Computed values

InGaZnO4 (amorphous), O atom (bonded to 1 In, 1 Ga and 2 Zn; 3.91 Å from the defect) at interstitial H (charge -1; as H on metal; nearest metals Ga at 1.6 Å, Ga at 2.6 Å, In at 2.7 Å, Zn at 2.9 Å and Ga at 3.0 Å)
functional: DFT-r2SCAN
remark: not checked against measurements; a learned potential made the glass; usually not the lowest form at this charge; without the cell's charged background, about 0.2 eV higher per unit of positive charge; with the core hole its sign may differ
initial-state O 1s core-level binding energy shift relative to the O average in the defect-free film: -0.05 eV
initial-state chemical shift of the O 1s XPS binding energy from the same atom's defect-free value: -0.19 eV